Computed values

TPSS run on Mg2ZnSi2GeP6 (Cm) (remark: doubtful: it includes the strain energy of another functional's geometry) finished: mixing enthalpy with respect to P31m Mg3Si2GeP6 and P31m Zn3Si2GeP6 = 4.761 meV per atom